| compound | case | method | remark | result |
|---|---|---|---|---|
| AlEt3 adsorbed on bare GaN(10-10) | non-dissociative adsorption, θ = 1.01 nm⁻² | ωB97M-V//r2SCAN+rVV10 | not checked against measurements; counts from the monomer, though the vapour can be largely dimers; at best metastable, as a reacted form is lower in r2SCAN+rVV10 | E_ads (negative for stable adsorption) -2.96 eV |
| atomic Cl coadsorbed with a pre-existing I adlayer (5.9 atoms nm⁻²) on Si-terminated Mo3Si(110) | in-plane cell area 1.35 nm² | r2SCAN+rVV10//rev-vdW-DF2 | the same calculation in rev-vdW-DF2 missed its lab check on clean surfaces | adsorption energy (negative values indicate binding) -2.45 eV; change in adsorption energy relative to the clean surface (positive = weaker binding) 0.90 eV |
| N2O on Rh(111) with 9.9 preadsorbed O atoms per nm² | in-plane cell area 1.01 nm² | r2SCAN+rVV10//rev-vdW-DF2 | the same calculation in rev-vdW-DF2 missed its lab check on clean surfaces; the search may have missed a lower arrangement of the layer; the slab's lower magnetic state isn't used | adsorption energy (negative values indicate binding) -0.30 eV |
| H2(ads) on Al3Ta(110) (Al-term., 8.6 CH3/nm² preadsorbed) | in-plane cell area 1.4 nm² | rev-vdW-DF2 | this method missed its lab check on clean surfaces; the layer has a lower arrangement that the search missed | adsorption energy (negative values indicate binding) -0.06 eV; change in adsorption energy relative to the clean surface (positive = weaker binding) 0.00 eV |